DFT results

| compound | method | remark | upper bound on log10(k∞/s⁻¹) at 200 °C | upper bound on log10(k∞/s⁻¹) at 300 °C | upper bound on log10(k∞/s⁻¹) at 400 °C |
|---|---|---|---|---|---|
| the gas-phase reaction SeCl(NEtMe) → SeCl + NEtMe | a collision-limit estimate on ωB97M(2)//PBE0-D3(BJ) | not checked against measurements | -7.6 | -3.1 | 0.1 |